ωB97M-V//ωB97X-D3(BJ) run on gas-phase dissociative electron attachment e⁻ + SbHMe2 → SbHMe⁻ + CH3 (remark: not checked against measurements) finished: reaction threshold energy from thermochemistry at 0 K = 1.39 eV
transition-state theory on optB88-vdW//r²SCAN+rVV10 run on amorphous SiO2 film surface with an areal OH density of 4.1/nm², reaction [C4H9O3P]H* + MoO2Cl2 → [C4H9O3P]MoO2Cl* + HCl at a full inhibitor layer of butylphosphonic acid (bound by BuPO3H2 + OH* → PC4H10O3* + H2O; 3.4 per nm²), less one molecule per cell,, A = 1.45 nm², P = 10 Pa (remark: not checked against measurements; one patch of a glass that a learned potential made; the slab has a lower form; with estimated vibrations) finished: log10 of the reactive sticking probability at 400 °C = -0.3
harmonic transition-state theory on optB88-vdW//rev-vdW-DF2 run on the reaction SiH4* + Cl* → SiH3* + HCl* on Si/Ti-terminated Ti5Si3(0001) (remark: the same calculation in rev-vdW-DF2 missed its lab check on barriers; the program warned about an electronic state) finished: log10 of the forward reaction rate per site in s⁻¹ at unit coverages and 200 °C = -18.7, log10 of the forward reaction rate per site in s⁻¹ at unit coverages and 300 °C = -12.9, log10 of the forward reaction rate per site in s⁻¹ at unit coverages and 400 °C = -8.8, log10 of the reverse rate constant in s⁻¹ at 300 °C, per site at unit coverages = 8.6
DD-r²SCAN run on monoclinic zirconium dioxide (P21/c), F substituting for O adjacent to a Zr monovacancy, most stable geometry for each charge state (remark: not checked against measurements) finished: V_rel (q = -3, E_F = VBM) = 9.0 Å³, relaxation volume in charge state -3 with the Fermi level at the conduction band minimum = 8.0 Å³, dE_f/dε_∥ ((001) biaxial strain, tension positive, charge state -3, E_F = E_VBM) = -179 meV/%, strain sensitivity of the charged-state formation energy at the VBM, q = -3, uniaxial tensile stress along [100], signed per unit tensile strain = -160 meV/%
transition-state theory on r²SCAN+rVV10 run on a-Si3N4 with 4.3 NH2/nm² and 4.3 NH/nm², reaction N-H* + SiMe2(C2H4CF3)(NMe2) → N-SiMe2(C2H4CF3)* + HNMe2 (SiMe2(C2H4CF3)(NMe2) = (dimethylamino)dimethyl(3,3,3-trifluoropropyl)silane), A = 1.16 nm², P = 10 Pa (remark: not checked against measurements; its edge-sharing tetrahedra may be unusually reactive; one patch of a glass that a learned potential made; the slab has a lower form) finished: Arrhenius activation energy for desorption of the gaseous product at 250 °C = 0.32 eV, log10 of the prefactor of desorption of the gaseous product in s⁻¹ at 250 °C = 16.1, lg(k_des/s⁻¹) for gaseous product desorption, T = 250 °C = 13.0
r²SCAN+rVV10//rev-vdW-DF2 run on the reaction Ru(dmpd)* → Ru* + dmpd* on Ru(10-11), dmpd: 2,4-dimethylpentadienyl (remark: this method puts whole depositions too far uphill) finished: ΔE_rxn (species adsorbed separately) = -0.05 eV
optB88-vdW//PBE0-D3(BJ) run on the gas-phase reaction CH3CH(CH3)NC(CH3)NC(CH3)CH3 → CH3CH(CH3)NCCH2 + CH3C(CH3)NH (remark: not checked against measurements) finished: reaction enthalpy at 298 K = 123.1 kJ/mol
r²SCAN+rVV10 run on Bi_S in free-standing monolayer 2H-MoS2 (remark: such values missed their lab check) finished: (0/+1) charge transition level above the VBM = -0.04 eV, (0/+1) charge transition level below the CBM = 1.81 eV, ε(+1/0) − E_vac = -6.20 eV, (-1/0) charge transition level above the VBM = 0.88 eV, (-1/0) charge transition level below the CBM = 0.89 eV, ε(0/-1) − E_vac = -5.28 eV